r²SCAN predicts that hexagonal Sr3Ca3RhPd2 in P-6 has a calculated VBM–CBM gap of 0.0 eV.
HSE06 gives rhombohedral CaBi2S4 in R-3m a calculated VBM–CBM gap of 2.2 eV.
DD-RSH-CAM with spin-orbit coupling gives rhombohedral Si2AsH4 in R-3 a calculated VBM–CBM gap of 5.2 eV.
HSE06 predicts that tetragonal Zr3Ge2O10 in I41/a has a calculated VBM–CBM gap of 5.9 eV.